First-principles data

compound, space group, case, theory, remark, result
O1-NiO2, P-3m1, "Pd substituting for Ni, 1 in 18", r2SCAN+D3(BJ), doubtful, substitution energy E_sub 1.70 eV
ordered K0.5Na0.5RuO3(001) surface, C2/c, 13.7 Å film, DFT (PBEsol), not the ground state, total magnetic moment per atom 0.10 Bohr magnetons per atom
ordered Cd0.375Zn0.625S0.625Se0.375, Pm, "Bi substituting for Se (next to 3 Cd and 1 Zn), 1 in 6", r2SCAN meta-GGA, -, a 6.950 Å; unit-cell edge length b 3.981 Å; unit cell dimension c 13.62 Å; average of the 4 shortest interatomic distances from the doping site 2.741 Å; ΔV_atom/V_atom 1.565 %
IrNiSi, P4/nmm, "neutral Ir vacancy, 24-atom cell", PBEsol+DMFT, -, maximum long-time d-shell magnetic moment in the paramagnetic phase 0.096 μB; instantaneous d-shell moment (maximum over sites) 0.992 μB
Al2CuAu4Mg, R-3m, -, PET-OMAD-S (machine-learned potential), -, bulk modulus B0 121 GPa
ordered Zr4Zn0.5Cd1.5O, P1, -, HSE12s, -, computed bandgap energy 0.00 eV
Ga4ZnMn5(101) surface, P4/mmm, 7.9 Å film, r2SCAN meta-GGA, -, total magnetic moment per atom 1.83 Bohr magnetons per atom
ordered Hf0.5Zr0.5S2, C2/m, "sheet, 2 layers", rVV10, -, ionization potential (IP) 6.55 eV
AgSnCl3, R-3, -, PET-MAD-S 1.6 (machine-learned potential), -, volume 27.4 Å^3/atom
TiVFeCo, F-43m, "neutral V-on-Ti antisite, 32-atom cell, from the pure elements", PET-OMat-S (machine-learned potential), -, formation energy 0.60 eV
WTaS3Se, Cm, "sheet, 3 layers", rMS-RPBEl, -, computed bandgap energy 0.00 eV
Al5Ni4Ti(101) surface, P4/mmm, 11.2 Å film, DFT (PBEsol), -, mean density of states in a window of roughly ±0.2 eV centred on EF 0.652 states/eV per atom